Computed values

| compound | case | functional | remark | result |
|---|---|---|---|---|
| a-SiO2 with 4.1 F atoms/nm² | etch step (*O)2SiF2 + CF2(g) → (*O)SiF2-CF2-*O (CF2 inserting into the Si-O back bond; once the site has reacted with 1 HF), starting coordination of one Si at the site: 2 F at 1.56, 1.57 Å + 2 O at 1.60, 1.60 Å, scissile bond 1.60 Å, A_cell = 1.45 nm² | transition-state theory on HSE06-D3(BJ)//r2SCAN+rVV10 with a CCSD(T) cluster correction | r2SCAN+rVV10 missed its lab check on barriers; one patch of a glass that a learned potential made; one site of one small amorphous model; the surface is metastable, as it has a lower form | log₁₀ of the barrier-crossing rate (s⁻¹ per free site) from the gas phase at 25 °C and 1 Torr -12.5; log₁₀ of the barrier-crossing rate (s⁻¹ per free site) from the gas phase at 250 °C and 1 Torr -6.8; log₁₀ of the barrier-crossing rate (s⁻¹ per free site) from the gas phase at 600 °C and 1 Torr -3.6; log₁₀ of the surface reaction rate constant k (s⁻¹) from the adsorbed state at 25 °C -5.4; log₁₀ of the surface reaction rate constant k (s⁻¹) from the adsorbed state at 250 °C 1.4 |
| otherwise H-terminated Si(001)-(2×1) | reaction GeH3SiH3(g) → GeH3* + SiH3* (dissociative adsorption) at neighbouring atoms of two dimers in one row (bare Si and bare Si), in-plane supercell area 2.36 nm² | transition-state theory on r2SCAN+rVV10 | this method missed its lab check on barriers | log10 r (r in s⁻¹ per free site), from the gas phase at 1 Torr and 400 °C 2.1; log10 r (r in s⁻¹ per free site), from the gas phase at 1 Torr and 600 °C 1.9; log10 r (r in s⁻¹ per free site), from the gas phase at 1 Torr and 800 °C 1.9; log10 r (r in s⁻¹ per free site), from the gas phase at 1 Torr and 1000 °C 1.8; log10 k (s⁻¹) for barrier crossing from the adsorbed state, 400 °C 10.6; log10 k (s⁻¹) for barrier crossing from the adsorbed state, 600 °C 10.9 |
| hydrogen-terminated germanium (111) with one Ge-H bond per top-layer atom | etch step (*Ge)GeHF2 + HF(g) → *GeH + GeHF3(g) (HF breaking the last Ge-Ge back bond), A_cell = 1.25 nm² | transition-state theory on HSE06-D3(BJ)//r2SCAN+rVV10 | r2SCAN+rVV10 missed its lab check on barriers | log₁₀ of the barrier-crossing rate (s⁻¹ per free site) from the gas phase at 25 °C and 1 Torr -23.7; log₁₀ of the barrier-crossing rate (s⁻¹ per free site) from the gas phase at 250 °C and 1 Torr -12.2; log₁₀ of the barrier-crossing rate (s⁻¹ per free site) from the gas phase at 600 °C and 1 Torr -5.9; log₁₀ of the surface reaction rate constant k (s⁻¹) from the adsorbed state at 25 °C -19.4; log₁₀ of the surface reaction rate constant k (s⁻¹) from the adsorbed state at 250 °C -5.8; log₁₀ of the surface reaction rate constant k (s⁻¹) from the adsorbed state at 600 °C 1.4 |
| GaN(0001), 3/4 OH- and 1/4 H2O-terminated at the surface Ga atoms | reaction O-H* + Si2Cl6 → O-Si(SiCl3)Cl2* + HCl (first ligand exchange; SiCl3 = trichlorosilyl), in-plane supercell area 1.05 nm² | transition-state theory on HSE06-D3(BJ)//r2SCAN+rVV10 | r2SCAN+rVV10 missed its lab check on barriers; the polar slab has an unscreened field | log10 r (r in s⁻¹ per free site), from the gas phase at 1 Torr and 100 °C -0.5; log10 r (r in s⁻¹ per free site), from the gas phase at 1 Torr and 200 °C -0.5; log10 r (r in s⁻¹ per free site), from the gas phase at 1 Torr and 300 °C -0.5; log10 r (r in s⁻¹ per free site), from the gas phase at 1 Torr and 400 °C -0.4 |
| chlorinated α-Al2O3(0001) bearing 5.1 nm⁻² terminal Cl and 5.1 nm⁻² bridging OH | reaction O-H* + HfCl4 → O-HfCl3* + HCl (first ligand exchange), A_cell = 1.37 nm² | transition-state theory on RPBE//r2SCAN+rVV10 | r2SCAN+rVV10 missed its lab check on barriers | log10 of the barrier-crossing rate in s⁻¹ per vacant site from the gas phase at 100 °C and 1 Torr -52.1; log10 of the barrier-crossing rate in s⁻¹ per vacant site from the gas phase at 200 °C and 1 Torr -41.1; log10 of the barrier-crossing rate in s⁻¹ per vacant site from the gas phase at 300 °C and 1 Torr -33.8; log10 of the barrier-crossing rate in s⁻¹ per vacant site from the gas phase at 400 °C and 1 Torr -28.7 |
| 4H-SiC(0001) with bilayer steps and an adsorbed H layer | reaction AlCH3(g) + H* → AlH(CH3)* (insertion in a surface bond) at a surface C atom at a step's edge, in-plane supercell area 2.62 nm² | transition-state theory on ωB97M-V//r2SCAN+rVV10 with a CCSD(T) cluster correction | not checked against measurements; a barrierless path may exist | log10 r (r in s⁻¹ per free site), from the gas phase at 1 Torr and 1100 °C -1.6; log10 r (r in s⁻¹ per free site), from the gas phase at 1 Torr and 1350 °C -0.8; log10 r (r in s⁻¹ per free site), from the gas phase at 1 Torr and 1600 °C -0.1 |
| β-Si3N4(10-10) with 4.5 × 10¹⁴ NH2/cm² and 4.5 × 10¹⁴ NH/cm² | etch step (*N)3Si(NH2) + HF(g) → (*N)2SiF(NH2) + *NH (HF breaking the Si-N back bond), A_cell = 1.32 nm² | transition-state theory on r2SCAN+rVV10 | this method missed its lab check on barriers; a higher saddle may lie on the way | log₁₀ of the barrier-crossing rate (s⁻¹ per free site) from the gas phase at 250 °C and 1 Torr -5.8; log₁₀ of the barrier-crossing rate (s⁻¹ per free site) from the gas phase at 600 °C and 1 Torr -2.4; log₁₀ of the surface reaction rate constant k (s⁻¹) from the adsorbed state at 25 °C -16.3; log₁₀ of the surface reaction rate constant k (s⁻¹) from the adsorbed state at 250 °C -3.8; log₁₀ of the surface reaction rate constant k (s⁻¹) from the adsorbed state at 600 °C 2.8 |
| a-Si2N2O (1.7 NH2 nm⁻², 3.4 OH nm⁻², 3.4 NH nm⁻²) | etch step (*N)(*O)2Si(NH2) + H2O(g) → (*N)(*O)Si(NH2)(OH) + *OH (H2O breaking the Si-O back bond), at the Si atom initially bonded to two O (1.63, 1.64 Å) and two N (1.71, 1.72 Å), 1.63 Å bond cleaved, 1.18 nm² surface cell | transition-state theory on HSE06-D3(BJ)//r2SCAN+rVV10 | r2SCAN+rVV10 missed its lab check on barriers; a higher saddle may lie on the way; its edge-sharing tetrahedra may be unusually reactive; one patch of a glass that a learned potential made; one site of one small amorphous model; the surface is metastable, as it has a lower form | log₁₀ of the barrier-crossing rate (s⁻¹ per free site) from the gas phase at 250 °C and 1 Torr -5.8; log₁₀ of the barrier-crossing rate (s⁻¹ per free site) from the gas phase at 600 °C and 1 Torr -2.7; log₁₀ of the surface reaction rate constant k (s⁻¹) from the adsorbed state at 25 °C -13.9; log₁₀ of the surface reaction rate constant k (s⁻¹) from the adsorbed state at 250 °C -2.6; log₁₀ of the surface reaction rate constant k (s⁻¹) from the adsorbed state at 600 °C 3.4 |
| Si0.5Ge0.5(100)-(2×1), with one H on each dimer atom | etch step H2O2(g) → H2O (near the surface, with no covalent bond to it) + O (on the site's neighbour Ge and a further Ge), with the surface's Ge-Ge parted (the first reaction of H2O2 near the Si-Ge back bond of (*Ge)(*GeH)(*Si)SiH), near the site: one Ge that starts bonded to Si at 2.40, Ge at 2.43, Ge at 2.45 and Ge at 2.45 Å, 1.22 nm² cell | transition-state theory on rev-vdW-DF2//r2SCAN+rVV10 | r2SCAN+rVV10 missed its lab check on barriers; another bond may react more easily; one random arrangement of the alloy | log₁₀ of the barrier-crossing rate (s⁻¹ per free site) from the gas phase at 25 °C and 1 Torr -1.0; log₁₀ of the barrier-crossing rate (s⁻¹ per free site) from the gas phase at 250 °C and 1 Torr 0.8; log₁₀ of the barrier-crossing rate (s⁻¹ per free site) from the gas phase at 600 °C and 1 Torr 2.0; log₁₀ of the surface reaction rate constant k (s⁻¹) from the adsorbed state at 25 °C 4.4; log₁₀ of the surface reaction rate constant k (s⁻¹) from the adsorbed state at 250 °C 7.9; log₁₀ of the surface reaction rate constant k (s⁻¹) from the adsorbed state at 600 °C 9.9 |